{"compound": "monoclinic hafnia", "system": "F_O-La_Hf complex, charge -1, spin 1/2, on the O site with 3 Hf at a mean 2.08 Å, about C1 symmetry, nucleus: Hf with 7 O at 2.05 to 2.23 Å, 3.36 Å from the atom with the most spin", "method": "PBEsol on HSE06 geometries", "remark": "this charge is never the stable one", "spin density integrated over the atom's Voronoi cell [electrons]": 0.038}
{"compound": "wurtzite aluminum nitride", "system": "Y_Al-H_i complex, charge +1, atom: Al with 4 N at 1.85 to 1.98 Å, 2.1 Å from the defect", "method": "PBEsol ΔSCF on r²SCAN geometries", "remark": "such values missed their lab check, which had only other elements", "Al 2p XPS chemical shift relative to the defect-free host [eV]": 0.81}